Compound & System & Method & Remark & Result \\
\hline
bare amorphous HfO$_{2}$ surface & etch step CCl4(g) → CCl3 (near the surface, with no covalent bond to it) + Cl (on 1 Hf), where the CCl3 is held as a cation (CCl4 breaking its C-Cl bond), A = 1.19 nm² per surface cell & r2SCAN+rVV10 & not checked against measurements; one patch of a glass that a learned potential made & activation barrier (from the adsorbed state) 0.49 eV; transition-state energy (relative to the separated reactants) -0.41 eV; reverse barrier 0.08 eV; overall barrier (largest rise from any state to a later one) 0.49 eV \\
Si(111) with a full layer of F, one on each top Si atom & etch step F2(g) → F (on a further Si) + F (on its neighbour Si and a further Si), with the surface's Si-Si parted (the first reaction of F2 near the Si-Si back bond of (*Si)2SiF2; once the site has reacted with 1 F2), A = 1.15 nm² per surface cell & rev-vdW-DF2//r2SCAN+rVV10 & r2SCAN+rVV10 missed its lab check on barriers; a lower path may exist; an adsorbed atom starts beneath the surface; another bond may react more easily & activation barrier (from the adsorbed state) 0.14 eV; transition-state energy (relative to the separated reactants) 0.07 eV; reverse barrier 5.41 eV; overall barrier (largest rise from any state to a later one) 0.14 eV \\
amorphous Al2O3 with 7.2 OH per nm² & reaction [C5H7O2]* + Mo(PhEt)2 → [C5H7O2]Mo(PhEt)* + PhEt (Mo(PhEt)2 = bis(ethylbenzene)molybdenum) at a full inhibitor layer of acetylacetone (enol) (bound by Hacac + OH* → C5H7O2* + H2O; 3.6 per nm²), less one molecule per cell,, 1.11 nm² cell & r2SCAN+rVV10 & not checked against measurements; a lower path may exist; crowded by its periodic images; from a constrained structure, not a true saddle; one patch of a glass that a learned potential made; the slab has a lower form & activation barrier (from the adsorbed state) 3.02 eV \\
β-Si$_{3}$N$_{4}$ (0001) surface with NH$_{2}$ and NH densities of 6.0 and 6.0 nm⁻², respectively & reaction N-H* + Ta(NtBu)(NEt2)3 → N-Ta(NtBu)(NEt2)2* + HNEt2 (first ligand exchange), lateral cell area of 1.50 nm² & RPBE//r2SCAN+rVV10 & r2SCAN+rVV10 missed its lab check on barriers & activation barrier (from the adsorbed state) 2.58 eV; transition-state energy (relative to the separated reactants) 3.39 eV; reverse barrier (from the adsorbed products) 0.38 eV \\